{"formula": "Mg3ZnCd4S8", "sg": "Pm, no. 6", "xc": "DFT-LDA", "mean separation ⟨d⟩ between zinc and its 4 closest neighbors [angstrom]": 2.344, "mean separation ⟨d⟩ between cadmium and its 4 closest neighbors [angstrom]": 2.486}
{"formula": "Mg2ZnCd5O8", "sg": "Pm, no. 6", "xc": "r²SCAN", "mean separation ⟨d⟩ between zinc and its 4 closest neighbors [angstrom]": 2.002, "mean separation ⟨d⟩ between cadmium and its 4 closest neighbors [angstrom]": 2.198}
{"formula": "MgCdZnCuO4", "sg": "Pm, no. 6", "xc": "GGA-PBEsol", "mean separation ⟨d⟩ between zinc and its 4 closest neighbors [angstrom]": 1.990, "mean separation ⟨d⟩ between copper and its 4 closest neighbors [angstrom]": 1.984}
{"formula": "CdHgBeZnS4", "sg": "Cm", "xc": "r²SCAN", "mean separation ⟨d⟩ between zinc and its 4 closest neighbors [angstrom]": 2.393, "mean separation ⟨d⟩ between beryllium and its 4 closest neighbors [angstrom]": 2.202}
{"formula": "ZnCd3Te2Se2", "sg": "Fmm2, no. 42", "xc": "GGA-PBE", "mean separation ⟨d⟩ between zinc and its 4 closest neighbors [angstrom]": 2.593}
{"formula": "MgZn5O6", "sg": "Cm", "xc": "GGA-PBE", "mean separation ⟨d⟩ between zinc and its 4 closest neighbors [angstrom]": 2.003}
{"formula": "Zn3Al2Si3N8", "sg": "Pm, no. 6", "xc": "GGA-PBEsol", "mean separation ⟨d⟩ between zinc and its 4 closest neighbors [angstrom]": 2.002}
{"formula": "Mg3Zn4CdS8", "sg": "Pm, no. 6", "xc": "DFT-LDA", "mean separation ⟨d⟩ between zinc and its 4 closest neighbors [angstrom]": 2.325, "mean separation ⟨d⟩ between cadmium and its 4 closest neighbors [angstrom]": 2.472}